1. Sr2OI2 (Ibam): DFT (PBE) mean electron effective mass 0.30 electron masses